Within rVV10, C6H15N3O7 in P21 (at 0.5 GPa) is found to have a largest O–ligand distance in the first coordination shell of 1.396 angstrom and a relative volume change of -2.439 %.
Within HSE, KSeO4 in P-1 is found to have a largest O–ligand distance in the first coordination shell of 1.615 angstrom.
Within r²SCAN, Hf2MoWO10 in Pm (+0.5% biaxial strain in the (001) plane) is found to have a largest O–ligand distance in the first coordination shell of 2.164 angstrom and a strain component in the direction normal to (001) of -0.307 %.
HfO3 in Cmcm (+0.5% biaxial strain in the (010) plane) was studied in r2SCAN+D3(BJ), where its largest O–ligand distance in the first coordination shell equals 2.182 angstrom and its strain component in the direction normal to (010) equals -0.419 %.
Within HSE, 3R-CuAlO2 (+3% uniaxial strain along [1-100]) is found to have a largest O–ligand distance in the first coordination shell of 1.949 angstrom.
C2H2N4O12 in P21/c (-2.4% biaxial strain in the (010) plane) was studied in r2SCAN+D3(BJ), where its largest O–ligand distance in the first coordination shell equals 1.468 angstrom and its strain component in the direction normal to (010) equals 1.652 %.
CO2-III was studied in HSE06+D3, where its largest O–ligand distance in the first coordination shell equals 1.162 angstrom.
Within HSE, SrSnO3 in Imma (at 10 GPa) is found to have a largest O–ligand distance in the first coordination shell of 2.021 angstrom and a relative volume change of -5.274 %.
Within r²SCAN, In2O3 in C2/m (at 15 GPa) is found to have a largest O–ligand distance in the first coordination shell of 2.325 angstrom and a relative volume change of -6.958 %.
Within r²SCAN, ZnCuMo2O8 in P-1 (at 8 GPa) is found to have a largest O–ligand distance in the first coordination shell of 2.175 angstrom and a relative volume change of -8.555 %.
Bi2GeO5 in Cmc21 (-2.4% uniaxial strain along [010]) was studied in r²SCAN, where its largest O–ligand distance in the first coordination shell equals 2.776 angstrom and its mean ε_trans equals 0.630 %.
Within HSE06+D3, PNO2F6 in C2/m (at 2 GPa) is found to have a largest O–ligand distance in the first coordination shell of 1.122 angstrom and a relative volume change of -7.670 %.
C6HF5O in Cc (-1% uniaxial strain along [100]) was studied in r2SCAN+D3(BJ), where its largest O–ligand distance in the first coordination shell equals 0.975 angstrom and its mean ε_trans equals 0.356 %.
Ba2CuO3 in Immm (+1.2% biaxial strain in the (001) plane) was studied in r²SCAN, where its largest O–ligand distance in the first coordination shell equals 2.083 angstrom and its strain component in the direction normal to (001) equals -0.875 %.
Within HSE, KRuO3 in P21/c (+1% biaxial strain in the (001) plane) is found to have a largest O–ligand distance in the first coordination shell of 2.039 angstrom.
C7H10O5 in P21 was studied in r2SCAN+D3(BJ), where its largest O–ligand distance in the first coordination shell equals 1.473 angstrom.
Within r²SCAN, WTiIr2O8 in Cmm2 is found to have a largest O–ligand distance in the first coordination shell of 2.083 angstrom.
orthorhombic KAlO2 (+1.6% biaxial strain in the (001) plane) was studied in r²SCAN, where its largest O–ligand distance in the first coordination shell equals 1.767 angstrom and its strain component in the direction normal to (001) equals -1.413 %.
Within r²SCAN, HfZr3O8 in P1 (+1.5% biaxial strain in the (001) plane) is found to have a largest O–ligand distance in the first coordination shell of 2.295 angstrom and a strain component in the direction normal to (001) of -1.000 %.
Within r2SCAN+D3(BJ), C4H12F4O2Se2Sn2 in P-1 (at 2 GPa) is found to have a largest O–ligand distance in the first coordination shell of 1.714 angstrom and a relative volume change of -10.36 %.
Within rVV10, C4H5NO4Se in P-1 (+2.4% uniaxial strain along [010]) is found to have a largest O–ligand distance in the first coordination shell of 1.635 angstrom.
CuSnZn2O4 in Imm2 (at 4 GPa) was studied in rev-vdW-DF2, where its largest O–ligand distance in the first coordination shell equals 2.195 angstrom and its relative volume change equals -14.23 %.
Within r²SCAN, CuNCO in Cm (+1.2% uniaxial strain along [010]) is found to have a largest O–ligand distance in the first coordination shell of 1.196 angstrom.
Within HSE06+D3, C6Cl4O2 in P21/c (+0.75% biaxial strain in the (001) plane) is found to have a largest O–ligand distance in the first coordination shell of 1.212 angstrom.
Within r²SCAN, CoIrSb2O8 in P-1 (+0.75% biaxial strain in the (010) plane) is found to have a largest O–ligand distance in the first coordination shell of 2.111 angstrom and a strain component in the direction normal to (010) of -0.433 %.
Cu3AgNb4O12 in P1 was studied in r²SCAN, where its largest O–ligand distance in the first coordination shell equals 2.253 angstrom.
Within GGA-PBEsol, KNaTa2O6 in Amm2 (at 2.5 GPa) is found to have a largest O–ligand distance in the first coordination shell of 1.993 angstrom and a relative volume change of -1.178 %.
Te2SeSO8 in Cm (-2.4% uniaxial strain along [100]) was studied in HSE, where its largest O–ligand distance in the first coordination shell equals 2.026 angstrom and its mean ε_trans equals 0.143 %.
RuOCl2 in Immm was studied in r2SCAN+D3(BJ), where its largest O–ligand distance in the first coordination shell equals 1.822 angstrom.
Within r2SCAN+D3(BJ), orthorhombic HgO (-1.5% uniaxial strain along [100]) is found to have a largest O–ligand distance in the first coordination shell of 2.060 angstrom and a mean ε_trans of 0.691 %.
Ti3VO8 in C222 was studied in r²SCAN, where its largest O–ligand distance in the first coordination shell equals 1.982 angstrom.
C18H10F3NO6S4 in P-1 was studied in rVV10, where its largest O–ligand distance in the first coordination shell equals 1.467 angstrom.